DFT results

Within B2GP-PLYP-D3(BJ)//ωB97X-D3(BJ), gaseous ZrO (name: zirconium monoxide) (remark: not checked against measurements; a ground state's spin is unsure; not a one-electron transition, so may not be a spectrum's first strong band) is found to have a vertical ionisation energy (VIE) of 6.75 eV.
Within r2SCAN+rVV10, HfBr4 adsorbed on bare Cu(111) (coverage 1.14 per nm², intact) is found to have a shortest Hf-Cu bond length between adsorbate and surface of 2.42 Å, a shortest Br-Cu bond length between adsorbate and surface of 2.61 Å and a largest change in Br–Hf bond distance upon adsorption of 0.182 Å.
gaseous OSiMe3 (name: trimethylsiloxyl radical) was studied in ωB97M-V//ωB97X-D3(BJ), where its oxygen 2p content of the orbital vacated by vertical electron removal equals 76 %, its carbon 2p content of the orbital vacated by vertical electron removal equals 18 % and its root-mean-square orbital radius r_rms of the electron removed by vertical ionization equals 1.5 Å.
Within transition-state theory on rev-vdW-DF2//r2SCAN+rVV10, the reaction [CH3O]* + Hf(NMe2)4 → NMe2* + [CH3O]Hf(NMe2)3 (Hf(NMe2)4 = tetrakis(dimethylamido)hafnium) at a full inhibitor layer of trimethoxy(propyl)silane (bound by Si(nPr)(OMe)3 → SiC5H13O2* + CH3O*; 1.7 per nm²) on bare TiN(100) slab (lateral cell area 1.78 nm², under 10 Pa of gas) (remark: not checked against measurements; an unconfirmed saddle; its electronic state is in doubt; other bonds change too; the separated products may be too high; with estimated vibrations) is found to have a log10(r_net / s⁻¹) per site at 150 °C, competing reactions neglected of -15.3, a log10(r_net / s⁻¹) per site at 250 °C, competing reactions neglected of -13.9 and a log10(r_net / s⁻¹) per site at 350 °C, competing reactions neglected of -12.8.
the transition state of the gas-phase ligand exchange Ir(acac)(CO)2 + Si2H6 → IrH(CO)2 + CH3C(O)CHC(CH3)OSiH2SiH3 (singlet path, step 1 of 2; acac: acetylacetonate) was studied in ωB97X-D3(BJ), where its r(Si–O) for the bond made in the reaction equals 2.95 Å and its Mayer bond order for the silicon–oxygen bond established in the course of the reaction equals 0.00.
Mo(CO)6 adsorbed on a full inhibitor layer of benzotriazole (bound by benzotriazole + NH2* → C6H4N3* + NH3; 3.4 per nm²) on NH2/NH-terminated amorphous Si3N4 (4.3 NH2/nm², 4.3 NH/nm²) (A = 1.16 nm² per cell) was studied in transition-state theory on rev-vdW-DF2//r2SCAN+rVV10 (remark: not checked against measurements; one patch of a glass that a learned potential made; the slab has a lower form; with estimated vibrations), where its Arrhenius E_des for intact molecular desorption at 250 °C equals 0.39 eV, its decadic logarithm of the molecular desorption rate constant in s⁻¹ at 150 °C equals 11.7 and its decadic logarithm of the molecular desorption rate constant in s⁻¹ at 250 °C equals 12.7.
Within r2SCAN-D4//ωB97X-D3(BJ), the gas-phase dissociative electron attachment e⁻ + GeHMeCl2 → GeHCl2 + CH3⁻ (remark: not checked against measurements) is found to have a thermodynamic threshold energy at 0 K of 3.22 eV.
Au on Si's site in 3C-SiC in F-43m was studied in r²SCAN (remark: this charge state isn't settled), where its nearest-neighbour Au–C distance, charge state +2 equals 2.09 Å and its distance of the Au atom from the lattice site, charge +2 equals 0.01 Å.